DFT results

compound, space group, functional, remark, magnetization M [μB/atom]
CuHg2GaS4, I-4, HSE, -, 0.0
half-Heusler ThRhSb, -, r2SCAN+rVV10, -, 0.0
SrAg₂MnV₂O₈, #15, HSE, -, 0.4
Fe₉Co₂, #12, r²SCAN, -, 2.5
Ba2Sr(AsO4)2, R-3m, r²SCAN, -, 0.0
Na₃Ag₈Pb, #160, r²SCAN, -, 0.0
Mn₂FeGe₃, #19, r²SCAN, -, 1.2
Th₃AuC, #63, r²SCAN, -, 0.0
Rb₂Th(AsO₄)₂, #14, r2SCAN+rVV10, -, 0.0
Sb3AsS6, Pmc21, r2SCAN+rVV10, -, 0.0
GeVO₄, #109, r2SCAN+U, -, 0.0
Mg₃FeO₄, #221, r2SCAN+U, the magnetic order is undecided, 0.0
YFeO₃ (yttrium orthoferrite), #194, r²SCAN, -, 0.0
Ba₃(PO₄)₂ (barium phosphate), #166, HSE, -, 0.0
Zr₃V₄Fe₂, #2, GGA-PBEsol, the magnetic order is undecided, 0.0
Hf₆Co₈Be₁₅, #160, r²SCAN, -, 0.0